Computed values

We ran hybrid DFT (HSE06) on CdZnO2 in P3m1 (+0.75% biaxial strain in the (0001) plane) and found that its computed band gap is 1.47 eV.
When LiBSe$_{2}$ in Cm is calculated with DFT-PBEsol, the computed band gap is 0.00 eV.
When PbSnCl$_{4}$ in C2/m is calculated with GLLB-SC, the computed band gap is 4.30 eV.
When ZrTi$_{3}$V$_{2}$N$_{6}$ in Pmm2 is calculated with WC, the computed band gap is 0.00 eV.